Crystal, Symmetry, Method, Density of states within about 0.2 eV of the Fermi energy [states/eV per atom]
Si5C2Ge2Sn, R3m, DFT (r2SCAN), 0.208